crystal; symmetry; case; theory; remark; result
MoTaS3Se; R3m; -; HSE06+D3(BJ); doubtful: the cells may differ in a second way, such as a distortion that only some of them made, so their differences needn't come from the stated change; DOS within ~0.4 eV of E_F 0.309 states/eV per atom
barium rhodium boride (BaRh2B2); I4/mmm; neutral vacant boron site, supercell of 25 atoms; r2SCAN+SOC; -; DOS within ~0.4 eV of E_F 0.363 states/eV per atom
Ba3Ru2ZnO9; P-3m1; Re substituting for Ru, 1 in 4; SOGGA; -; DOS within ~0.4 eV of E_F 0.466 states/eV per atom
Ta-Cu-Zn compound TaCu3Zn2; P4/mmm; neutral interstitial hydrogen, supercell of 24 atoms; GGA-PBEsol; -; DOS within ~0.4 eV of E_F 0.367 states/eV per atom
zirconium tantalum titanium silicide (Zr3Ta2Ti3Si8); Pm; neutral vacant titanium site (site 3 of 3), supercell of 32 atoms; HSE06; -; DOS within ~0.4 eV of E_F 0.333 states/eV per atom
Y2AuZn; P4/mmm; -; optB88-vdW; -; DOS within ~0.4 eV of E_F 0.761 states/eV per atom
Y-Pt-Ga compound Y2Pt2Ga3; P-1; -; r²SCAN; -; DOS within ~0.4 eV of E_F 0.523 states/eV per atom
Fe-Pt compound FePt3; P4/mmm; chromium dopant on a platinum site (site 2 of 2), 1-in-24 replacement; r²SCAN; doubtful: the run may have ended in a false, metastable or unconverged electronic or spin state; "DOS within ~0.4 eV of E_F 0.699 states/eV per atom; spin polarization near the Fermi level 5.12 %; total spin magnetic moment of the cell 2.863 μ_B"
Zr-Au-Sn compound Zr6AuSn; Pm-3; neutral tin on the zirconium site, supercell of 32 atoms; r2SCAN+SOC; -; DOS within ~0.4 eV of E_F 0.864 states/eV per atom
vanadium phosphide (V5P3); P63/mcm; neutral interstitial carbon, supercell of 32 atoms; GGA-PBEsol; -; DOS within ~0.4 eV of E_F 0.849 states/eV per atom
TiV2Mn; Immm; neutral Ti-on-V antisite, 36-atom cell; GGA-PBEsol; -; DOS within ~0.4 eV of E_F 1.038 states/eV per atom
Y4InSe3; I4/mmm; -; LDA; -; DOS within ~0.4 eV of E_F 0.300 states/eV per atom
Rh-Cu-Al compound RhCu2Al3; P4/mmm; lead dopant on an aluminum site (next to 6 Al, 4 Cu and 4 Rh), 1-in-12 replacement; GGA-PBEsol; -; DOS within ~0.4 eV of E_F 0.350 states/eV per atom
Pd-Ag-Sn compound Pd5AgSn3; P63/mcm; -; TM; -; DOS within ~0.4 eV of E_F 0.350 states/eV per atom
L12 Rh3V; -; iron dopant on a vanadium site, 25% Fe doping; AM05; -; "DOS within ~0.4 eV of E_F 0.843 states/eV per atom; spin polarization near the Fermi level 6.85 %; total spin magnetic moment of the cell 3.779 μ_B; largest single-site spin moment (m_max) 3.049 μ_B"
Ir-Ni compound Ir4Ni5; I4/mmm; -; HSEsol; -; DOS within ~0.4 eV of E_F 0.846 states/eV per atom
Ta3Nb4; I4/mmm; Mo substituting for Ta (site 1 of 2), 1 in 15; r²SCAN; -; DOS within ~0.4 eV of E_F 1.295 states/eV per atom
MnPtCu2; I4/mmm; -; WC; -; "DOS within ~0.4 eV of E_F 0.425 states/eV per atom; spin polarization near the Fermi level -11.06 %; largest single-site spin moment (m_max) 3.672 μ_B"
MgIr4Zn2Ga; P4/mmm; neutral Ga-on-Zn antisite (site 2 of 2), 32-atom cell; LDA; -; DOS within ~0.4 eV of E_F 0.521 states/eV per atom
rhodium platinum boride (RhPt2B); Pmmn; neutral vacant rhodium site, supercell of 32 atoms; BEEF-vdW; -; DOS within ~0.4 eV of E_F 0.676 states/eV per atom
Zr-Ag compound ZrAg5; P4/mmm; magnesium dopant on a silver site (site 3 of 3), 1-in-20 replacement; r²SCAN; -; DOS within ~0.4 eV of E_F 0.493 states/eV per atom
SrMg2Zn2In2; R-3m; -; HSE12s; -; DOS within ~0.4 eV of E_F 0.272 states/eV per atom
Ti-Nb-Bi compound Ti6NbBi; Amm2; neutral vacant titanium site (site 3 of 4), supercell of 32 atoms; GGA-PBEsol; -; DOS within ~0.4 eV of E_F 1.304 states/eV per atom
Ta-Cu-Al compound TaCuAl6; P4/mmm; neutral aluminum on the tantalum site, supercell of 32 atoms; HSE06; -; DOS within ~0.4 eV of E_F 0.377 states/eV per atom
scandium titanium zinc nitride (Sc2TiZnN); P4/mmm; neutral titanium on the zinc site, supercell of 30 atoms; r²SCAN; -; DOS within ~0.4 eV of E_F 0.658 states/eV per atom
4H(a)-tantalum diselenide; -; palladium dopant on a tantalum site (site 1 of 3), 1-in-16 replacement; optB86b-vdW; doubtful: the cells may differ in a second way, such as a distortion that only some of them made, so their differences needn't come from the stated change; DOS within ~0.4 eV of E_F 0.554 states/eV per atom
Pd-Ni-Cu compound Pd6NiCu; C2/m; neutral palladium on the copper site, supercell of 32 atoms; BEEF-vdW; -; "DOS within ~0.4 eV of E_F 1.438 states/eV per atom; spin polarization near the Fermi level -31.17 %; total spin magnetic moment of the cell 9.433 μ_B; largest single-site spin moment (m_max) 0.924 μ_B"
palladium indium sulfide (Pd3In2S2); R-3m; neutral vacant sulfur site, supercell of 28 atoms; GGA-PBEsol; -; DOS within ~0.4 eV of E_F 0.452 states/eV per atom
Mg14SiSb; P-6m2; -; r2SCAN+rVV10; -; DOS within ~0.4 eV of E_F 0.340 states/eV per atom
barium lanthanum palladium antimonide (BaLaPd2Sb2); P-3m1; -; r2SCAN+SOC; doubtful; DOS within ~0.4 eV of E_F 0.407 states/eV per atom
lanthanum rhodium germanide (LaRh4Ge2); P42/mnm; -; HSE06; -; DOS within ~0.4 eV of E_F 0.482 states/eV per atom
zirconium niobium selenide (Zr2NbSe6); -; iodine dopant on a selenium site (next to 1 Nb and 2 Zr) in a sheet, 1-in-18 replacement; r²SCAN; doubtful: the cells may differ in a second way, such as a distortion that only some of them made, so their differences needn't come from the stated change; DOS within ~0.4 eV of E_F 0.435 states/eV per atom